r2SCAN gives MgZn3SeTe3(010) surface (space group Cm) (t_film = 8.5 Å) a valence band maximum below the vacuum level of 5.8 eV.

PBEsol predicts that the (010) surface of K2Li2HfSe4 (space group C2/m) (8.0 Å film) has a valence band maximum below the vacuum level of 4.3 eV.

HSE03 gives PrAlH6(11-20) surface (space group R-3m) (t_film = 6.3 Å) a valence band maximum below the vacuum level of 6.0 eV.

BEEF-vdW gives CdHgZn3Te5(11-20) surface (space group R3m) (t_film = 6.6 Å) a valence band maximum below the vacuum level of 5.4 eV.